Computed values

| Formula | Theory | Remark | Result |
|---|---|---|---|
| YPO₄ (100) covered by Ag (001) | r2SCAN+rVV10 with HSE06 band edges | - | Ec − EF at the interface 3.41 eV |
| LaSe/InP (110) interface | r²SCAN | - | areal energy density of the interface 0.27 J/m2 |
| GeH on MoSSe | r2SCAN+rVV10 with HSE06 band edges | this method failed a lab check: barrier for holes | valence band offset of MoSSe with respect to GeH -0.474 eV |
| amorphous Mg₀.₆Hf₀.₄O₁.₄/Si₃Ge stack | r²SCAN | a learned potential made the glass; this method failed its lab check | dielectric layer mass density 6.130 g/cc; relative permittivity of the insulating film at optical frequencies 3.437 |